hexagonal BaPt (space group P6₃/mmc, No. 194) by PET-OMat-S (machine-learned potential) => formation energy -0.74 eV per atom
cubic V₃Co (space group Pm3̄n, No. 223), uniaxially strained by -2% along [001] by PET-OMAD-S (machine-learned potential) => volume 12.0 Å³ per atom
orthorhombic PtAu₄Cu₃ (space group Pmmm, No. 47), cell parameters taken from NiAu₄Cu₃ by r²SCAN => elastic Debye temperature 185.1 K
monoclinic Cu₂ZrTe₃ (space group P2₁/m, No. 11) by optPBE-vdW (remark: doubtful: the gap is so narrow that the bands may be crossed or inverted) => calculated band gap 0.03 eV
Mo8Cr (space group I4/mmm), +1% biaxial strain in the (001) plane by r²SCAN => strain normal to the (001) plane -0.601 %
CaBrCl (space group Cmmm) by r²SCAN => hole mass (harmonic mean over directions) 2.076 m_e
rhombohedral K₄CuP₂ (space group R3̄m, No. 166) by PET-OMat-S (machine-learned potential) => formation energy -0.29 eV per atom
Mn2Co21B6 (space group Fm-3m), at 3 GPa by r²SCAN => density of states within about 0.4 eV of the Fermi level 0.924 states/eV per atom, spin polarisation near the Fermi level -53.00 %, largest spin moment on one atom 3.493 μB